Formula & Symmetry & System & Functional & Remark & Result \\
\hline
pseudobrookite-type Ga$_{2}$TiO$_{5}$ & - & - & hybrid DFT (HSE06) & - & volume 11.1 Å³/atom \\
Sc$_{2}$SeS$_{2}$ & Immm, #71 & temperature: 600, carriers: electrons, doping: 19 & AMSET, without screening, in r²SCAN with spin-orbit coupling & - & mobility of electrons at 600 K by AMSET 14 cm²/(V s); Seebeck coefficient with 10¹⁹ electrons per cm³ at 600 K by AMSET -385 μV/K; peak power factor with electrons at 600 K by AMSET 15.3 μW/(cm K²) \\
Zr-In-Al compound Zr$_{5}$In$_{4}$Al & P4/m, #83 & (121) slab & DFT (r2SCAN) & - & surface energy 1.40 J/m2 \\
strontium tin oxide Sr$_{4}$Sn$_{3}$O$_{10}$ & I4/mmm, #139 & - & hybrid DFT (HSE06) & - & calculated least direct gap 4.22 eV \\
HgZnTeS & R3m, #160 & - & Boltzmann equation in r²SCAN & without scattering by electrons & ratio of the best direction's lattice thermal conductivity to the worst's at 300 K by the Boltzmann equation in r2SCAN 1.79; lattice thermal conductivity in its worst direction at 300 K by the Boltzmann equation in r2SCAN 1.30 W/(m K); mean lattice thermal conductivity in r2SCAN at 300 K 1.99 W/(m K) \\
Zr$_{3}$GeO$_{8}$ & P$\bar{4}$3m, #215 & - & hybrid DFT (HSE06) & - & calculated least direct gap 5.74 eV; calculated band gap with spin-orbit coupling 5.70 eV \\
aluminum tin telluride Al$_{2}$SnTe & I$\bar{4}$2d, #122 & temperature: 600, bands: hse06, doping: 19 & Boltzmann transport at a constant relaxation time (r²SCAN's bands fitted to HSE06's, with spin-orbit coupling) & - & Seebeck coefficient with 10¹⁹ holes per cm³ at 600 K from the bands alone 393 μV/K; conductivity mass with 10¹⁹ holes per cm³ at 600 K 0.55 mₑ; complexity factor with 10¹⁹ holes per cm³ at 600 K 2.6; peak power factor with holes at 600 K for 10 fs 32.4 μW/(cm K²); peak power factor with holes at 600 K for 10 fs along the best axis 36.0 μW/(cm K²); ratio of the best axis's peak power factor with holes at 600 K to the worst axis's at that doping 1.2 \\
HfGeTe$_{4}$ & Cmc2$_{1}$, #36 & - & hybrid DFT (HSE06) & - & calculated least direct gap 0.87 eV \\